| Formula | Method | ΔrS(298 K, 1 bar) [J/(mol K)] | ZPE correction to ΔH_rxn [kJ mol⁻¹] |
|---|---|---|---|
| metathesis reaction Rh(CH3)2Cl + Al(CH3)3 → Rh(CH3)3 + Al(CH3)2Cl in the gas phase | ωB97X-D3(BJ) | -8.6 | 2.9 |